[PET-OMat-S (machine-learned potential)] CaNi2Si(10-10) slab (P6_3/mmc), 6.8 Å film: surface energy per unit area = 1.59 J/m²
[GGA-PBE] In2BP2As(100) slab (I-4m2), 5.7 Å film (remark: doubtful: it includes the strain energy of another functional's geometry): surface energy per unit area = 0.43 J/m²
[GGA-PBE] Ag3In(100) slab (C2/m), 5.0 Å film: surface energy per unit area = 0.58 J/m²
[GGA-PBEsol] purple plague (Al2Au), (111) face, 13.9 Å film: surface energy per unit area = 1.20 J/m²
[EAM (force field)] CoAl2(001) slab (I4/mmm), 4.1 Å film: surface energy per unit area = 1.24 J/m²
[GGA-PBEsol] hR3-calcium disilicide(10-11) slab, 12.9 Å film: surface energy per unit area = 1.03 J/m²
[PW91] HfTiSi2 (Pmc21), (110) surface, 9.0 Å film (remark: doubtful: it includes the strain energy of another functional's geometry): surface energy per unit area = 2.12 J/m²
[WC] ordered ZnS0.5Se0.5(11-20) slab (R3m), 5.9 Å film (remark: doubtful: it includes the strain energy of another functional's geometry): surface energy per unit area = 0.55 J/m²
[GGA-PBEsol] molybdenum monocarbide(10-10) slab (P6_3/mmc), 7.5 Å film: surface energy per unit area = 2.51 J/m²
[PW91] Ga2AlAs3(010) slab (Imm2), 12.2 Å film (remark: doubtful: it includes the strain energy of another functional's geometry): surface energy per unit area = 0.59 J/m²
[optB88-vdW] orthorhombic magnesium silicon nitride(010) slab, 9.7 Å film (remark: doubtful: it includes the strain energy of another functional's geometry): surface energy per unit area = 2.25 J/m²
[PBE+D3] strontianite (strontium carbonate) (Pnma), (010) face, 10.3 Å film: surface energy per unit area = 1.00 J/m²
[PET-MAD-S 1.6 (machine-learned potential)] ordered PbS0.5Se0.5(11-20) slab (R-3m), 8.6 Å film: surface energy per unit area = 0.28 J/m²
[GGA-PBE] GaAlNAs (P3m1), (11-20) surface, 7.0 Å film (remark: doubtful: it includes the strain energy of another functional's geometry): surface energy per unit area = -0.10 J/m²
[PET-OMat-S (machine-learned potential)] ScTaRu2Si2(100) slab (Pmn2_1), 6.0 Å film: surface energy per unit area = 2.31 J/m²
[PBE+D3(BJ)] NaBaBi(10-10) slab (P-62m), 22.3 Å film (remark: doubtful: it includes the strain energy of another functional's geometry): surface energy per unit area = 0.69 J/m²